Calculations on SrAlSiN$_3$ [P2$_1$] with r2SCAN yield an average LO phonon energy of 71 meV.

With r2SCAN, we obtain for half-Heusler VCoSn an average LO phonon energy of 40 meV.

With r2SCAN, we obtain for sulvanite-type copper tantalum sulfide an average LO phonon energy of 48 meV.

Calculations on Al$_3$BC [P6$_3$/mmc] with r2SCAN yield an average LO phonon energy of 46 meV.

With r2SCAN+rVV10 and r2SCAN, we obtain for SrAs [P$\bar{6}$2m] an average LO phonon energy of 23 meV.

With r2SCAN, we obtain for pyrochlore mercury pyroantimonate an average LO phonon energy of 55 meV.

Calculations on Mg$_2$SnSiN$_4$ [I$\bar{4}$2m] with r2SCAN yield an average LO phonon energy of 90 meV.

With r2SCAN, we obtain for BiSc$_2$TaO$_8$ [Cmmm] an average LO phonon energy of 71 meV.

With r2SCAN+rVV10 and r2SCAN, we obtain for InSe (indium monoselenide) [C2/m] an average LO phonon energy of 23 meV.

Calculations on Cu3NbSeS3 [R3m] with r2SCAN yield an average LO phonon energy of 46 meV.

With r2SCAN+rVV10 and r2SCAN, we obtain for Sb2TeSe2 [R-3m] an average LO phonon energy of 18 meV.

Calculations on InBr$_3$ (indium(III) bromide) [C2/m] with r2SCAN+rVV10 and r2SCAN yield an average LO phonon energy of 21 meV.

Calculations on Zn3Al2Se6 [R3] with r2SCAN yield an average LO phonon energy of 32 meV.

Calculations on ZnSiAsP [Cc] with r2SCAN yield an average LO phonon energy of 44 meV.

Calculations on Zr$_3$Pd$_4$Bi$_2$Sb$_2$ [I$\bar{4}$2m] with r2SCAN yield an average LO phonon energy of 24 meV.

With r2SCAN+rVV10 and r2SCAN, we obtain for GaAl$_3$Sb$_4$ [P$\bar{4}$3m] an average LO phonon energy of 36 meV.

Calculations on Sb2S3 [P21/c] with r2SCAN+rVV10 and r2SCAN yield an average LO phonon energy of 30 meV.

With r2SCAN, we obtain for HfSnO$_4$ [Cmmm] an average LO phonon energy of 76 meV.

With r2SCAN, we obtain for Nb$_2$FePdSn$_2$ [I$\bar{4}$2d] an average LO phonon energy of 33 meV.

Calculations on Ge [P43212] with r2SCAN yield an average LO phonon energy of 18 meV.

With r2SCAN, we obtain for olivine magnesium orthogermanate an average LO phonon energy of 79 meV.

With r2SCAN+rVV10 and r2SCAN, we obtain for Y$_2$In$_2$SeS$_3$ [P3m1] an average LO phonon energy of 24 meV.

Calculations on ScInO$_3$ [R$\bar{3}$] with r2SCAN yield an average LO phonon energy of 78 meV.

Calculations on Sr$_2$ScGaS$_5$ [Cmc2$_1$] with r2SCAN yield an average LO phonon energy of 34 meV.